{"compound": "Rb2TaNbO6", "space_group": "R3m, rhombohedral", "method": "r2SCAN meta-GGA", "volume per atom [A^3/atom]": 13.5}